Computed values

LaSnOS2 (space group P4/nmm, no. 129); r²SCAN; bulk modulus 61 GPa